DFT results

Compound & Space group & Functional & Result & experiment \\
\hline
monoclinic H$_{14}$N$_4$O$_6$RuS$_2$ & P2$_1$/c & r2SCAN+rVV10 shifted to the HSE06 gap & refractive index (589 nm, 50° from c) 1.70; principal refractive index at 589 nm (24° from a) 1.78; b-axis refractive index at 589 nm 1.81 & - \\
BaAl(BO3)F2 & P-62c & r2SCAN shifted to the HSE06 gap & ordinary refractive index at 589 nm 1.64; real part of the refractive index for E ∥ c at 589 nm 1.61 & - \\
rhombohedral BaO$_3$Sb & R$\bar{3}$ & r2SCAN shifted to the HSE06 gap & ordinary refractive index at 589 nm 2.64; real part of the refractive index for E ∥ c at 589 nm 2.62 & - \\
monoclinic Cs$_3$Pr$_2$Se$_6$Y & C2/m & r2SCAN+rVV10 shifted to the HSE06 gap & RI (λ = 589 nm, ⊥ ab plane) 2.35; b-axis refractive index at 589 nm 2.47; real part of the refractive index for E ∥ a at 589 nm 2.47 & - \\
orthorhombic BaF$_4$Pd & Fddd & r2SCAN shifted to the HSE06 gap & real part of the refractive index for E ∥ a at 589 nm 1.67; b-axis refractive index at 589 nm 1.57; real part of the refractive index for E ∥ c at 589 nm 1.67 & - \\
monoclinic Cl$_6$InSnTi & C2 & r2SCAN+U+rVV10 shifted to the HSE06 gap & b-axis refractive index at 589 nm 2.09; refractive index (589 nm, 23° from c) 2.09; principal refractive index at 589 nm (20° from a) 2.30 & - \\
monoclinic AcNa$_5$O$_4$ & C2/m & r2SCAN shifted to the HSE06 gap & principal refractive index at 589 nm (24° from a) 1.77; b-axis refractive index at 589 nm 1.81; refractive index (589 nm, 36° from c) 1.81 & - \\
monoclinic BiS$_2$ & C2/m & r2SCAN shifted to the HSE06 gap with spin–orbit coupling & RI (λ = 589 nm, ⊥ ab plane) 3.95; b-axis refractive index at 589 nm 4.47; real part of the refractive index for E ∥ a at 589 nm 5.17 & - \\
tetragonal Ba$_5$BiO$_2$Sb & P4/mmm & r2SCAN shifted to the HSE06 gap with spin–orbit coupling & ordinary refractive index at 589 nm 3.00; real part of the refractive index for E ∥ c at 589 nm 3.06 & - \\
C11H13N5NiOS4 & P21 & r2SCAN+rVV10 shifted to the HSE06 gap & real part of the refractive index for E ∥ a at 589 nm 1.89; RI (λ = 589 nm, ⊥ ab plane) 2.89; b-axis refractive index at 589 nm 3.38 & - \\
trigonal BrRhTe & P3m1 & r2SCAN+rVV10 shifted to the HSE06 gap & ordinary refractive index at 589 nm 4.51; real part of the refractive index for E ∥ c at 589 nm 4.19 & - \\
trigonal Cl$_6$NaNbRb & P$\bar{3}$1c & r2SCAN+rVV10 shifted to the HSE06 gap & ordinary refractive index at 589 nm 1.68; real part of the refractive index for E ∥ c at 589 nm 1.72 & - \\
rhombohedral Ga$_2$MgO$_4$ & R3m & r2SCAN shifted to the HSE06 gap & ordinary refractive index at 589 nm 1.85; real part of the refractive index for E ∥ c at 589 nm 1.84 & Ga2MgO4 (spinel, Fd-3m): refractive index 1.869 (single crystal, at 800 nm, ellipsometry), refractive index 2 (single crystal, at 300 nm, ellipsometry) \\
tetragonal Bi$_2$FeHf$_2$Ni & I$\bar{4}$2d & r2SCAN shifted to the HSE06 gap & ordinary refractive index at 589 nm 5.51; real part of the refractive index for E ∥ c at 589 nm 5.15 & - \\
Au1 Te2 Y1 & #8 & r2SCAN+rVV10 shifted to the HSE06 gap & b-axis refractive index at 589 nm 3.50; principal refractive index at 589 nm (8° from a) 3.80; RI at 589 nm (close to the ab-plane normal) 3.99 & - \\
monoclinic Al$_2$H$_4$O$_9$Si$_2$ & Cc & r2SCAN+rVV10 shifted to the HSE06 gap & real part of the refractive index for E ∥ a at 589 nm 1.55; b-axis refractive index at 589 nm 1.56; real part of the refractive index for E ∥ c at 589 nm 1.57 & refractive index 1.562 (dickite, at 589 nm, mean index, oriented aggregate), refractive index 1.56 (dickite, at 589 nm, anisotropic crystal) \\